Simulation summary

cubic cesium calcium cadmium chloride (Cs$_2$CaCdCl$_6$) (Fm$\bar{3}$m, no. 225) by a fit to the RPA's screening (on r2SCAN's bands) -> inverse screening length μ 1.28 Å⁻¹